Calculated properties

Crystal	Symmetry	System	Functional	Remark	Result
zinc-blende tin carbide	-	(110) surface plane, H-terminated 8.9 Å slab	HSE06+D3(BJ)	-	calculated bandgap 2.6 eV
Ga3B2As4Sb	R3m	(11-20) surface, 3.9 Å film	AM05	-	ionization potential (IP) 5.1 eV
GaInO3	R32	substitutional nitrogen impurity at the oxygen site (N_{O}) (next to 2 Ga), 1-in-24 replacement	DFT (PBEsol)	-	ΔE_sub 4.7 eV
NbTaP4	Cm	(010) surface plane, thickness t = 8.1 Å	revTPSS	-	E_vac − E_F 4.4 eV
Cu2NF	P-4m2	-	DFT (PBE)	-	density of states within about 0.4 eV of the Fermi energy 0.347 states/eV per atom
Mg6S2Se3Te	P3m1	substitutional antimony impurity at the sulfur site (Sb_{S}) (site 1 of 2), 1-in-6 replacement	DFT (PBEsol)	-	lattice constant a 4.213 Å; cell parameter along the c axis 20.69 Å; average of the 4 shortest interatomic distances from the doping site 2.788 Å; change in cell volume per atom 2.070 %
scandium tantalate	I-4m2	-	DFT (PBEsol)	doubtful	average electron effective mass 0.47 m_e
GaSb	I-4m2	(100) surface, 21.8 Å film	PET-OMAD-S (machine-learned potential)	-	surface energy 0.4 J m-2
Mg3Zn4O7	R3m	neutral Zn vacancy (site 1 of 4), 42-atom cell	PW91	-	net magnetic moment of the simulation cell (spin only) 1.998 Bohr magnetons; largest on-site spin moment 0.399 Bohr magnetons
SrCuSb	P63/mmc	neutral Sr-on-Sb antisite, 24-atom cell	DFT (PBEsol)	doubtful	density of states within about 0.4 eV of the Fermi energy 0.420 states/eV per atom
Pb2Ag5O6	P-31m	substitutional copper impurity at the silver site (Cu_{Ag}) (3-fold site), 1-in-10 replacement	DFT (PBEsol)	-	density of states within about 0.4 eV of the Fermi energy 0.143 states/eV per atom
Al2AsSb	P-4m2	(100) surface plane, thickness t = 19.1 Å	revTPSS	-	electron affinity (EA) 4.3 eV
titanium	Fm-3m	neutral titanium self-interstitial (Ti_{i}), 27-atom supercell	DFT (PBEsol)	-	density of states within about 0.4 eV of the Fermi energy 1.521 states/eV per atom
AlNiCoAs	Pmc21	(010) surface plane, thickness t = 17.1 Å	DFT (LDA)	-	density of states within about 0.2 eV of the Fermi energy 0.425 states/eV per atom
AlInSc4N6	Cm	neutral vacant scandium site (Va_{Sc}) (site 3 of 4), 36-atom supercell	DFT (PBEsol)	doubtful	net magnetic moment of the simulation cell (spin only) 0.474 Bohr magnetons; largest on-site spin moment 0.047 Bohr magnetons
TiHfS4	C2/c	isolated sheet, 1-layer	r2SCAN+D3(BJ)	-	direction-averaged hole mass m_h (harmonic mean) 0.218 m_e